{"compound": "monoclinic RuAg2Zn5", "space_group": "C2/m", "system": "gallium substituting for zinc (next to 4 Ru and 8 Zn), 1/20 substitution", "method": "r2SCAN", "lattice constant a [Å]": 5.486, "lattice constant b [Å]": 5.487, "lattice constant c [Å]": 8.200, "mean distance from the doped site to its 12 nearest neighbours [Å]": 2.691, "change in volume per atom [%]": 0.252}
{"compound": "tetragonal Ca2AgAl7", "space_group": "P4mm", "system": "lithium substituting for silver, 1/4 substitution", "method": "r2SCAN", "density of states within about 0.4 eV of the Fermi level [states/eV per atom]": 0.232}
{"compound": "orthorhombic ordered Sr0.5Ca0.5Ga(010) slab", "space_group": "Amm2", "system": "4.1 Å thick", "method": "PBEsol", "mean distance to the nearest neighbour [Å]": 2.800, "distance between the film's outermost nuclei [Å]": 2.905, "shortest distance between two atoms [Å]": 2.546}
{"compound": "BaRuIrAs2", "system": "thin (100)-oriented layer, thickness ≈ 8 Å, Cu substituted for the outermost Ru", "method": "PBEsol", "density of states within about 0.2 eV of the Fermi level [states/eV per atom]": 0.403}
{"compound": "monoclinic ZrNbNiSi2(100) slab", "space_group": "C2/m", "system": "8.7 Å thick", "method": "HSE06", "density of states within about 0.2 eV of the Fermi level [states/eV per atom]": 0.388}
{"compound": "InBSb2", "space_group": "P3m1", "method": "r2SCAN", "lattice constant a [Å]": 4.110, "lattice constant c [Å]": 7.122, "density [g/cm³]": 5.883, "mean distance to the nearest neighbour [Å]": 2.446, "mean distance from B to its 4 nearest neighbours [Å]": 2.426}
{"compound": "orthorhombic Ca2In(010) slab", "space_group": "Pnma", "system": "10.6 Å thick", "method": "rev-vdW-DF2", "calculated band gap [eV]": 0.00}
{"compound": "Hf2TiGeO8", "space_group": "P2/m", "system": "La substituting for Hf, 1 in 4", "method": "r²SCAN+D3(BJ)", "calculated widest gap near the Fermi level [eV]": 1.867, "calculated gap between filled and empty levels [eV]": 1.867}